Calculated properties

AsTe2 (space group #12) (strained +1.5% in shear between [001] and [010]) was studied in DFT (PBEsol), where its lowest zone-center optical phonon frequency (negative if imaginary) equals 43.60 cm^-1.
Within MACE-MPA-0 (machine-learned potential), La4Pd3O8 (space group #139) ((001) biaxial strain, ε = -0.8%) is found to have a lowest zone-center optical phonon frequency (negative if imaginary) of -65.28 cm^-1.
Within rev-vdW-DF2, h-BN (space group P63/mmc) (+1.5% shear strain between [1-100] and [0001]) (remark: doubtful: the cell isn't fully relaxed) is found to have a lowest zone-center optical phonon frequency (negative if imaginary) of 79.95 cm^-1.
CuGaS2 (space group R-3m) was studied in DFT (PBEsol), where its lowest zone-center optical phonon frequency (negative if imaginary) equals 76.33 cm^-1.
Within CHGNet 0.3.0 (machine-learned potential), Sn2HfO4 (space group #135) is found to have a lowest zone-center optical phonon frequency (negative if imaginary) of 43.11 cm^-1.
Within PET-OMat-S (machine-learned potential), Mg2ZrN2 (space group #164) (-2% uniaxial deformation along [0001]) is found to have a lowest zone-center optical phonon frequency (negative if imaginary) of 169.1 cm^-1.
ordered Cs0.25K0.25Rb0.5MgAs (space group #107) was studied in DFT (r2SCAN), where its lowest zone-center optical phonon frequency (negative if imaginary) equals 61.72 cm^-1, its direction-averaged optical dielectric constant equals 6.013 and its static refractive index n(0) averaged over directions equals 2.452.
Sc2Cd (space group #63) (in the Sc2Zn lattice) was studied in DFT (PBEsol), where its lowest zone-center optical phonon frequency (negative if imaginary) equals 46.72 cm^-1.
Mg6InAl (space group P4/mmm) was studied in DFT (PBEsol), where its lowest zone-center optical phonon frequency (negative if imaginary) equals 89.72 cm^-1, its phonon-limited basal-plane resistivity at room temperature equals 5.852 micro-ohm cm, its phonon-induced electrical resistivity in the c direction at room temperature equals 6.272 micro-ohm cm, its electron-phonon coupling parameter equals 0.364 and its electronic mean free path at room temperature equals 15.76 nm.
Co2Al2Si (space group #164) (uniaxially strained by +2% along [0001], zero transverse strain) was studied in DFT (r2SCAN), where its lowest zone-center optical phonon frequency (negative if imaginary) equals 224.2 cm^-1.
ordered CuIn0.5Ga0.5TeSe (space group #42) was studied in DFT (PBEsol), where its lowest zone-center optical phonon frequency (negative if imaginary) equals 49.47 cm^-1.
Within DFT (r2SCAN), TiRh5 (space group #65) (under 15 GPa pressure) is found to have a lowest zone-center optical phonon frequency (negative if imaginary) of 153.6 cm^-1.
SnGe5S2Te4 (space group Cm) was studied in DFT (PBEsol), where its lowest zone-center optical phonon frequency (negative if imaginary) equals 40.25 cm^-1.
Within DFT (PBEsol), In2Sb (space group #194) (in the In2Bi lattice) is found to have a lowest zone-center optical phonon frequency (negative if imaginary) of -33.66 cm^-1.
Within PET-OMat-S (machine-learned potential), AgInSiS4 (space group #82) is found to have a lowest zone-center optical phonon frequency (negative if imaginary) of 54.90 cm^-1, a directionally averaged lattice thermal conductivity κ_L at room temperature of 2.011 W m-1 K-1, an in-plane (⊥ c) lattice thermal conductivity at room temperature of 1.996 W m-1 K-1, a c-axis lattice thermal conductivity at room temperature of 2.041 W m-1 K-1 and an average κ_L at room temperature (isotopically pure) of 2.027 W m-1 K-1.
Within hybrid DFT (HSE06), CaCu4P2 (space group #166) is found to have a lowest zone-center optical phonon frequency (negative if imaginary) of 84.96 cm^-1.
Within hybrid DFT (HSE06), FrRb2TaO4 (space group #121) (in the FrK2TaO4 lattice) is found to have a lowest zone-center optical phonon frequency (negative if imaginary) of -44.02 cm^-1.
Within PET-MAD-S 1.6 (machine-learned potential), Tl3AsSe3 (space group #160) (under 1 GPa pressure) is found to have a lowest zone-center optical phonon frequency (negative if imaginary) of 26.52 cm^-1.
Within PET-OMat-S (machine-learned potential), Cd2ZnTe3 (space group #36) is found to have a lowest zone-center optical phonon frequency (negative if imaginary) of 27.29 cm^-1, a directionally averaged lattice thermal conductivity κ_L at room temperature of 3.396 W m-1 K-1 and an average κ_L at room temperature (isotopically pure) of 3.441 W m-1 K-1.
Within DFT-LDA, Ca2SeH2 (space group #164) is found to have a lowest zone-center optical phonon frequency (negative if imaginary) of 158.2 cm^-1.
Within r2SCAN+D3(BJ), beta-SrHN is found to have a lowest zone-center optical phonon frequency (negative if imaginary) of 87.14 cm^-1, a direction-averaged optical dielectric constant of 4.299 and a static refractive index n(0) averaged over directions of 2.073.
ordered LiBeP0.5As0.5 (space group #99) was studied in hybrid DFT (HSE06), where its lowest zone-center optical phonon frequency (negative if imaginary) equals 155.2 cm^-1.
Ra2YMoO6 (space group #225) ((001) biaxial strain, ε = +1.5%) was studied in DFT (PBEsol), where its lowest zone-center optical phonon frequency (negative if imaginary) equals 79.42 cm^-1.
Within DFT (PBEsol), Ti2NbGe2Si4 (space group #21) is found to have a lowest zone-center optical phonon frequency (negative if imaginary) of 119.8 cm^-1, an electron-phonon coupling parameter of 0.243 and an electronic mean free path at room temperature of 13.23 nm.